DFT results

tetragonal MoCoSr2O6; DFT (PBEsol); volume 12.0 Å³/atom